Within r2SCAN meta-GGA, a Ga atom (bonded to 4 O; 3.84 Å from the defect) at an O vacancy holding one H (charge +1; as H on metal; the missing O was bonded to 2 In and 1 Ga; nearest metals In at 2.1 Å, In at 2.2 Å, Ga at 2.9 Å, Zn at 3.8 Å and Zn at 4.1 Å) in low-density a-InGaZnO4 model with ρ = 5.53 g·cm⁻³ (remark: such values missed their lab check; a learned potential made the glass) is found to have a quadrupole coupling C_Q of ⁷¹Ga of -23.7 MHz and a field-gradient asymmetry η of 0.51.